## IrMnCr$_2$N (space group Pmm2, orthorhombic)
r²SCAN results
partial DOS of Cr 3d states at E$_F$ per eV and Cr atom: 0.95
partial DOS of Mn 3d states at E$_F$ per eV and Mn atom: 0.45
partial DOS of Ir 5d states at E$_F$ per eV and Ir atom: 0.83
partial DOS of N 2p states at E$_F$ per eV and N atom: 0.16